Computed values

| crystal | space group | case | theory | quantum efficiency at a wavelength of 248 nm [%] |
|---|---|---|---|---|
| ScGaN2 | Pna21 | wavelength: 248, thickness: 2000, diameter: 80, bias: 5, gap: HSE06, bands: hse06 | a photodiode's simulation (drift-diffusion, with HSE06's gap and carriers and r²SCAN's spectrum) | 100 |